Calculated properties

tetragonal Pd3Au (space group I4/mmm) was studied in HSE12, where its mean atomic volume equals 15.6 Å3/atom.